Simulation summary

Crystal  Space group  Case  Method  Remark  Result
BaMnP2Se8  P-3  (10-10) surface, 10.5 Å film  HISS  -  maximum atom-resolved spin moment 4.047 Bohr magnetons
Mo2IrNiGe2  P-4m2  -  GGA-PBEsol  -  lowest zone-centre optic mode frequency (negative when imaginary) 91.35 cm^-1
HfCrP  Pnma  -  DFT-LDA  -  near-Fermi-level density of states (DOS, window half-width ≈ 0.4 eV) 0.935 states/eV per atom; spin polarisation of the electronic states near the Fermi level 23.24 %; maximum atom-resolved spin moment 0.729 Bohr magnetons
BaPtZn(11-20) surface  P-6m2, no. 187  13.2 Å film  r²SCAN  -  surface energy per unit area 0.74 J/m²
Ga<sub>8</sub>P<sub>3</sub>As<sub>5</sub>  R3m, no. 160  neutral P vacancy defect (site 2 of 3), 48-atom cell, from the pure elements  r2SCAN+D4  doubtful: it includes the strain energy of another functional's geometry  E<sub>f</sub> 3.89 eV
UReB<sub>4</sub>(010) surface  Cmmm, no. 65  4.6 Å film  HSE  doubtful: it includes the strain energy of another functional's geometry  surface energy per unit area 3.00 J/m²
Si<sub>2</sub>GeSn  R-3m, no. 166  P incorporated on the Si sublattice (next to 1 Si and 3 Sn), 1 in 16  LAK  -  near-Fermi-level density of states (DOS, window half-width ≈ 0.4 eV) 0.185 states/eV per atom
Ti<sub>2</sub>Co<sub>5</sub>Cu  I4/mmm, no. 139  -  EAM (force field)  -  mean atomic volume 12.7 Å^3/atom